First-principles data

[r2SCAN+rVV10] AgMg3GaTe5 [P2_1, monoclinic]: volume per atom = 32 Å^3/atom
[r2SCAN] MnFe3Co4 [Im-3m, cubic]: E_form = -0.2 eV atom⁻¹